| Crystal | Space group | Functional | Result | lab value |
|---|---|---|---|---|
| KLiSn4Te5 | I-4 | DFT-PBE | density 5.30 g/cm³; energy above competing phases 45 meV/atom; cohesive energy 2.94 eV/atom | - |
| Zr4H5 | P-42m, no. 111 | DFT (r2SCAN) | density 5.76 g/cm³; energy above competing phases 10 meV/atom; cohesive energy 4.35 eV/atom; states at Fermi level 0.43 per eV per atom | - |
| Sr2LuSbO6 | R-3, no. 148 | DFT (r2SCAN) | density 6.86 g/cm³; energy above competing phases -78 meV/atom; cohesive energy 5.70 eV/atom | Sr2LuSbO6 (cubic, Fm-3m): density 6.9 g/cm³ |
| Zn2GeO4 | I-42d, no. 122 | DFT (r2SCAN) | density 5.27 g/cm³; energy above competing phases 17 meV/atom; cohesive energy 4.33 eV/atom | Zn2GeO4 (R-3): density 4.823 g/cm³ |
| KScPb | F-43m | DFT (r2SCAN) | density 4.54 g/cm³; cohesive energy 2.52 eV/atom | - |
| In6PbTe2 | I4mm, no. 107 | DFT (r2SCAN) | density 6.78 g/cm³; energy above competing phases 172 meV/atom; cohesive energy 2.46 eV/atom; states at Fermi level 0.49 per eV per atom | - |
| In2Ge3O2 | P-421m, no. 113 | DFT (r2SCAN) | density 5.42 g/cm³; energy above competing phases 23 meV/atom; cohesive energy 4.02 eV/atom | - |
| KBr3 | R-3m, no. 166 | r²SCAN+rVV10 | density 3.65 g/cm³; cohesive energy 2.32 eV/atom | - |